Calculated properties

- Cs₃AsO₂S₂ (space group Imm2): PET-MAD-S 1.6 (machine-learned potential) (remark: without LO-TO splitting) top optical phonon 804 cm-1
- rhombohedral S (space group R-3): LDA (remark: doubtful: it relaxed to a cell whose proportions differ from the given one's by over 8%) hole mass (harmonic mean over directions) 1.265 m_e
- SbTe (space group Fm-3m), in the unit cell of AsTe: HSE06 density of states within about 0.2 eV of the Fermi level 0.437 states/eV per atom, mean Fermi velocity 17.18 10⁵ m/s
- C₁₈H₄Cl₄As₄S₄ (space group P-1), uniaxial [001] strain of +1.5%: HSE12s+SOC calculated smallest direct gap 1.513 eV
- Ru₂Co₅Ni (space group I4/mmm): PET-OMat-S (machine-learned potential) energy of formation 0.16 eV/atom
- Cs2LiMnH6 (space group P-3m1): MS-B86bl largest spin moment on one atom 2.022 μB
- ordered WS₀.₅SeTe₀.₅ (space group P3m1), (0001) biaxial strain, ε = -0.8%: HSEsol calculated band gap 1.29 eV
- Cd₄ZnHgTe₆ (space group P1): SevenNet-0+D3(BJ) (machine-learned potential) volume 33.6 Å³/atom